DFT results

Calculations on a Ba6Pt2Au(10-10) slab (#162) (20.5 Å slab) with DFT-HSE06 yield a density of states N(E) averaged over approximately E_F ± 0.2 eV of 0.639 states/eV per atom.
With DFT-PBEsol, we obtain for a RuO2(001) slab (#12) (10.8 Å slab) a density of states N(E) averaged over approximately E_F ± 0.2 eV of 0.608 states/eV per atom.
With DFT (LDA), we obtain for Sc3PTe (#11) a density of states N(E) averaged over approximately E_F ± 0.2 eV of 0.896 states/eV per atom.
Calculations on BaAu3Si (#160) with r2SCAN+SOC yield a density of states N(E) averaged over approximately E_F ± 0.2 eV of 0.311 states/eV per atom.
Calculations on the (100) surface of PuPd2Si2 (I4/mmm) (6.1 Å film) with PBEsol+SOC (remark: not the ground state) yield a density of states N(E) averaged over approximately E_F ± 0.2 eV of 1.674 states/eV per atom, a largest on-site spin moment of 4.967 Bohr magnetons and a highest atom-resolved orbital moment m_L in absolute value of 2.780 Bohr magnetons.
Calculations on a RuPd2NiGe2(001) slab (#137) (19.1 Å slab) with v2-sregTM yield a density of states N(E) averaged over approximately E_F ± 0.2 eV of 0.865 states/eV per atom.
With DFT-PBEsol, we obtain for Nb3Cr (#225) a density of states N(E) averaged over approximately E_F ± 0.2 eV of 1.230 states/eV per atom and an average v_F of 4.923 10⁵ m/s.
Calculations on a (11-20) film of IrCu3Al6 (about 8 Å thick, with Co for the outermost Al) with DFT-PBEsol yield a density of states N(E) averaged over approximately E_F ± 0.2 eV of 0.735 states/eV per atom, an electron spin polarization in an energy window around E_F of -45.56 % and a largest on-site spin moment of 1.594 Bohr magnetons.